Simulation summary

| Formula | System | Functional | Remark | Result |
|---|---|---|---|---|
| substitutional C on the Si site at the coherent C54 TiSi<sub>2</sub>(001)/O-terminated α-quartz SiO<sub>2</sub>(0001) interface | most stable site, one solute atom per 0.59 nm², matched at 1:1 surface cells, rotated by 0.1°, SiO2 strained by -2.9% and -3.4%, with a the shortest axis and c the longest | r2SCAN meta-GGA | an idealized interface, with no sites tried inside the SiO2 | nearest Si neighbor distance of the C solute 1.82 angstrom; nearest Ti neighbor distance of the C solute 2.02 angstrom; net atomic charge of the C solute (Bader) -2.19 e; volume of the Voronoi polyhedron around the C solute 11.0 Å^3 |
| interstitial C at the coincidence interface of tetragonal WSi2(110) with N-terminated TiN(111) | most stable site, one solute atom per 0.71 nm², matched at 4:9 surface cells, rotated by 0.2°, TiN strained by 1.2% and 0.4% | r2SCAN meta-GGA | an idealized interface, with no sites tried inside the TiN | nearest Si neighbor distance of the C solute 1.84 angstrom; nearest W neighbor distance of the C solute 2.32 angstrom; net atomic charge of the C solute (Bader) -2.41 e; volume of the Voronoi polyhedron around the C solute 11.3 Å^3 |
| interstitial C at the Σ3 (111)[1-10] symmetric tilt grain boundary in fluorite NiSi2 | lowest-energy site, one solute atom per 0.88 nm² | r2SCAN meta-GGA | - | nearest Si neighbor distance of the C solute 1.93 angstrom; nearest Ni neighbor distance of the C solute 1.98 angstrom; net atomic charge of the C solute (Bader) -1.76 e; Hirshfeld magnetic moment of the carbon solute 0.34 μ_B; volume of the Voronoi polyhedron around the C solute 13.7 Å^3 |
| interstitial C at the coincidence interface of tetragonal MoSi2(110) with N-terminated wurtzite AlN(000-1) | minimum-energy site, areal solute density 1/0.71 nm⁻², commensurate 4:9 surface cells, θ = 0.1°, ε(AlN) = -2.8%, -3.1% | r2SCAN meta-GGA | an idealized interface, with no sites tried inside the AlN | nearest Si neighbor distance of the C solute 2.01 angstrom; nearest Mo neighbor distance of the C solute 2.57 angstrom; net atomic charge of the C solute (Bader) -2.37 e; volume of the Voronoi polyhedron around the C solute 12.0 Å^3 |
| Si-site C at the symmetric tilt grain boundary with (103) boundary plane and [010] tilt axis in C11b WSi<sub>2</sub> | lowest-energy site, one solute atom per 1.00 nm² | r2SCAN meta-GGA | - | nearest Si neighbor distance of the C solute 1.81 angstrom; nearest W neighbor distance of the C solute 2.33 angstrom; net atomic charge of the C solute (Bader) -2.48 e; volume of the Voronoi polyhedron around the C solute 11.1 Å^3 |
| interstitial C at the NiAl(110)/Si-terminated 3C-SiC(111) interface | minimum-energy site, areal solute density 1/1.16 nm⁻², commensurate 10:14 surface cells, θ = 10.9°, ε(SiC) = 1.4%, -0.6% | r2SCAN meta-GGA | an idealized interface, with no sites tried inside the SiC | nearest Si neighbor distance of the C solute 1.85 angstrom; nearest Ni neighbor distance of the C solute 1.88 angstrom; nearest Al neighbor distance of the C solute 2.02 angstrom; net atomic charge of the C solute (Bader) -2.34 e; Hirshfeld magnetic moment of the carbon solute 0.00 μ_B; volume of the Voronoi polyhedron around the C solute 8.9 Å^3 |
| C interstitial at the (110) twin boundary in MnP-type NiSi | lowest-energy site, one solute atom per 0.68 nm² | r2SCAN meta-GGA | - | nearest Si neighbor distance of the C solute 1.84 angstrom; nearest Ni neighbor distance of the C solute 1.96 angstrom; net atomic charge of the C solute (Bader) -2.33 e; volume of the Voronoi polyhedron around the C solute 8.3 Å^3 |
| interstitial C at the coincidence interface of Si-terminated CoSi2(111) with N-terminated wurtzite AlN(000-1) | minimum-energy site, areal solute density 1/1.10 nm⁻², commensurate 9:13 surface cells, θ = 13.9°, ε(AlN) = 0.7%, 0.7% | r2SCAN meta-GGA | an idealized interface, with no sites tried inside the AlN | nearest Si neighbor distance of the C solute 1.83 angstrom; nearest Co neighbor distance of the C solute 1.99 angstrom; net atomic charge of the C solute (Bader) -2.38 e; volume of the Voronoi polyhedron around the C solute 9.9 Å^3 |
| interstitial carbon at the coincidence boundary between the (110) face of tetragonal MoSi<sub>2</sub> and the N-terminated TiN(111) surface | minimum-energy site, areal solute density 1/0.71 nm⁻², commensurate 4:9 surface cells, θ = 0.1°, ε(TiN) = 0.9%, 0.6% | r2SCAN meta-GGA | an idealized interface, with no sites tried inside the TiN | nearest Si neighbor distance of the C solute 1.83 angstrom; nearest Mo neighbor distance of the C solute 2.45 angstrom; net atomic charge of the C solute (Bader) -2.54 e; volume of the Voronoi polyhedron around the C solute 10.9 Å^3 |